Simulation summary

We ran DFT-PBEsol on B2 TiPt and found that its density of states within about 0.2 eV of the Fermi level is 1.416 states/eV per atom, its mean Fermi velocity is 3.930 10⁵ m/s, its elastic constant C11 is 170.2 GPa, its elastic constant C12 is 222.7 GPa and its elastic constant C44 is 56.36 GPa.
We ran DFT (LDA) on hexagonal AuCNS (P6<sub>3</sub>mc) and found that its mean electron effective mass is 0.47 electron masses.
We ran DFT-PBE on rhombohedral Si<sub>7</sub>C<sub>3</sub> (R3m) (+1.5% biaxial strain parallel to (0001)) (remark: doubtful) and found that its energy relative to the unstrained cell is 3.413 meV/atom.
When cubic NiAl<sub>3</sub>N (Pm-3m) is calculated with DFT-PBEsol, the bulk modulus is 156 GPa.
We ran EAM (force field) on orthorhombic NiCoFe<sub>2</sub> (Pmmm) (-2% biaxial strain parallel to (001)) and found that its energy relative to the unstrained cell is 8.219 meV/atom and its mean in-plane stress, positive in tension is -5.957 GPa.
We ran SevenNet-l3i5 (machine-learned potential) on rhombohedral Ga<sub>2</sub>Al<sub>3</sub>P<sub>3</sub>Sb<sub>2</sub> (R3m) and found that its lowest optical phonon at the zone centre (negative if imaginary) is 42.32 cm⁻¹.
When a sheet of MoTiWS<sub>6</sub> (+1% in-plane uniaxial strain perpendicular to the shortest lattice vector, other dimensions fixed) is calculated with GFN1-xTB (tight binding), the energy relative to the unstrained cell is 0.875 meV/atom and the uniaxial stress, positive in tension is 0.696 N/m.
We ran PW91 on GaScSi2O7 (C2) and found that its mean electron effective mass is 0.68 electron masses.